We ran r²SCAN on a Ga2GeTe(110) slab (space group No. 122) (4.2-Å-thick slab) and found that its calculated lowest direct bandgap is 1.487 eV.